Calculated properties

Within DFT-PBEsol, VNbO4 (No. 35) (spins 120° spiral) is found to have a mean nearest-neighbour distance of 1.954 angstrom.
Within DFT (r2SCAN), Y4Sb3S (Pmm2) (+1.5% biaxial strain in the (100) plane, other dimensions held) is found to have a mean nearest-neighbour distance of 3.067 angstrom, a smallest first-neighbour distance of yttrium of 3.044 angstrom and a distance from Y to its farthest first-shell neighbor of 3.166 angstrom.
Within DFT (r2SCAN), Ti5N4 (No. 87) (on the lattice of Hf5N4) is found to have a mean nearest-neighbour distance of 2.057 angstrom and a mean radius of the first coordination shell around the titanium site of 2.227 angstrom.
Within DFT (r2SCAN), Mo2Co (I4/mcm) (-2.25% uniaxial strain along [110], other dimensions held) is found to have a mean nearest-neighbour distance of 2.465 angstrom, a smallest first-neighbour distance of molybdenum of 2.490 angstrom and a distance from Mo to its farthest first-shell neighbor of 3.144 angstrom.